| formula | space group | case | method | remark | result |
|---|---|---|---|---|---|
| CdO2Sn | P4mm | - | PBE+D3(BJ) | - | calculated band gap 0.52 eV |
| NbO6Sr2Zr | P4/mmm | - | DFT (r2SCAN) | - | density of states within about 0.2 eV of the Fermi level 0.228 states/eV per atom |
| In4GaP5 | R3m | - | PET-MAD-S 1.6 (machine-learned potential) | without LO-TO splitting | highest zone-center phonon frequency 364 cm-1 |
| ordered PbZr0.5Ti0.5O3 | P4/mmm | initial structure: P4/mmm | AM05 | doubtful: it includes the strain energy of another functional's geometry | formation energy -2.51 eV/atom |
| ordered SnS0.5Se1.5 | - | nanosheet | DFT-PBE | doubtful | ionization energy 6.28 eV |
| ordered As2S1.5Se1.5 | - | nanosheet, under an in-plane biaxial strain of +1% | DFT-PBE | doubtful | electron affinity 4.49 eV |
| ordered Ta0.5Nb0.5Sb | Imm2 | - | PET-MAD-S 1.6+D3(BJ) (machine-learned potential) | - | formation energy -0.10 eV/atom |
| O4RuTi | P2_1/c | under an applied pressure of 5 GPa | rSCAN | - | density of states within about 0.4 eV of the Fermi level 0.631 states/eV per atom; largest spin moment on one atom 0.014 μB |
| Nb3Ti2Si3 | P63/mcm | - | r2SCAN+rVV10 | doubtful: it includes the strain energy of another functional's geometry | formation energy -0.73 eV/atom |
| HfO8Ti2W | Pmmm | biaxially strained by +0.8% in the (001) plane | DFT-PBEsol | - | calculated band gap 0.00 eV |
| TiTa4NbC6 | P3m1 | +1.6% uniaxial strain along [0001] | PET-OMat-S (machine-learned potential) | - | volume 11.2 Å³/atom |
| ordered InP0.25As0.75 | P-43m | +1.6% axial strain along [111] at fixed cross-section | DFT (r2SCAN) | without LO-TO splitting | highest zone-center phonon frequency 292 cm-1 |